Simulation summary

crystal	space group	case	method	remark	result	measured
TiMoTe4	P-6m2	V substituting for Mo, 1 in 4	rev-vdW-DF2	-	density of states within about 0.4 eV of the Fermi level 0.595 states/eV per atom	-
ZrSeTe	P3m1	-	LDA	-	density of states within about 0.2 eV of the Fermi level 0.242 states/eV per atom; mean Fermi velocity 4.201 10⁵ m/s	-
Ge4SSe2Te	Pm	neutral Se vacancy (site 2 of 2), 32-atom cell, from the pure elements	r2SCAN+rVV10	-	formation energy 2.57 eV	-
Sn6CuAu5 (10-10)	P-3m1	3.7 Å film	PBEsol	-	mean distance to the nearest neighbour 2.686 Å; distance between the film's outermost nuclei 2.109 Å; shortest distance between two atoms 2.602 Å	-
dhcp Co (0001)	-	6.0 Å film	r2SCAN	-	density of states within about 0.2 eV of the Fermi level 1.014 states/eV per atom; spin polarisation near the Fermi level -74.34 %; largest spin moment on one atom 1.917 μB	-
GaInS3 (001)	C2/m	14.0 Å film	LDA	doubtful: it includes the strain energy of another functional's geometry	surface energy 0.87 J/m²	-
Ba2YNbO6	-	(110) film, about 9 Å thick, with Se for the outermost O	HSE06	doubtful: this k-mesh is coarse for a metal	work function 4.10 eV	-
MoTa6	C2/m	-	PBEsol	-	shortest distance between two atoms 2.748 Å	-
wurtzite CuCl (10-10)	-	12.9 Å film	PBE	-	ionization energy 5.31 eV	-
wurtzite ZnSe	P63mc	(10-10) surface, 13.8 Å film	PBE	-	ionization energy 5.61 eV	ZnSe (phase not stated): ionisation energy 6.82 eV (photothreshold)
NiLiP2O7	C2	neutral oxygen vacancy defect (site 2 of 4), 33-atom cell	r2SCAN	-	mean outward shift of the defect site's first shell of neighbours 1.134 Å; largest shift of a host atom 1.188 Å	-
HgPt2Se3	P-3m1	neutral selenium vacancy defect, 36-atom cell	LDA	-	density of states within about 0.4 eV of the Fermi level 0.235 states/eV per atom	-
InGaS2	-	sheet	HSE06	doubtful	electron affinity 3.98 eV	-
ordered Zr0.5Ti0.5N (10-10)	R-3m	3.6 Å film	PBE	-	density of states within about 0.2 eV of the Fermi level 0.712 states/eV per atom	-
Mg3Cu2As2Te	P4/mmm	Bi substituting for Te, 1 in 4	PBE	-	density of states within about 0.4 eV of the Fermi level 0.338 states/eV per atom	-
KSb (010)	P21/c	7.1 Å film	PBE+D3	doubtful: it includes the strain energy of another functional's geometry	surface energy 0.40 J/m²	-
AlInS3	R32	-	LDA	-	bulk modulus 96 GPa	-
alpha-quartz SiO2 (0001)	-	5.5 Å film	vdW-DF-cx	doubtful: it includes the strain energy of another functional's geometry	surface energy 2.47 J/m²	SiO2 (quartz, P3121): mean surface energy 0.78 J/m² (powder)
ordered LuTa0.5Nb0.5O4	Immm	-	r2SCAN	-	electron effective mass 1.05 electron masses	-
MoW2GeSi5 (010)	Cm	9.1 Å film	SevenNet-0 (machine-learned potential)	-	surface energy 1.12 J/m²	-
ordered W0.5Mo0.5Se2	Pmmn	neutral antisite selenium on the molybdenum sublattice, 24-atom cell, from the pure elements	rev-vdW-DF2	-	formation energy 5.12 eV	-
MoGe2	Pnma	substitutional tungsten impurity at the molybdenum site, 25% W	rSCAN	-	density of states within about 0.4 eV of the Fermi level 0.121 states/eV per atom	-
AgPS3 (110)	C2/m	17.0 Å film	PBE	-	surface energy 0.05 J/m²	-
Zr2CN	R-3m	substitutional oxygen impurity at the nitrogen site, 1 in 7	MACE-MPA-0 (machine-learned potential)	-	substitution energy -1.92 eV	-
ordered BaSe0.75S1.25	P1	-	PBE	doubtful: it includes the strain energy of another functional's geometry	formation energy -1.38 eV per atom	-
ordered Mg0.4Cd0.2Hg0.4S0.4Te0.6 (010)	Cm	4.4 Å film	HSE06	-	calculated band gap 2.95 eV	-
CrTiSb2 (11-20)	P-3m1	4.0 Å film	PBE	doubtful: it includes the strain energy of another functional's geometry	surface energy 0.90 J/m²	-
HfZrN2	P-6m2	Na substituting for Hf, 11.1% Na	PBE	doubtful: the average over energy may be far from the value at the Fermi level itself, and can even change the other way	density of states within about 0.4 eV of the Fermi level 0.259 states/eV per atom	-
TiHf2N3	I4/mmm	neutral hafnium vacancy defect, 30-atom cell	PBE	-	density of states within about 0.4 eV of the Fermi level 0.282 states/eV per atom	-
ordered Cd0.5Zn0.5O (11-20)	P3m1	6.9 Å film	PBEsol	doubtful: it includes the strain energy of another functional's geometry	surface energy 0.91 J/m²	-
Li3PSe3S	Cm	-	PBE	-	formation energy -0.81 eV per atom	-
InKS2	R-3m	neutral interstitial fluorine, 28-atom cell, from the pure elements	PBE+D3	doubtful: it includes the strain energy of another functional's geometry	formation energy -1.27 eV	-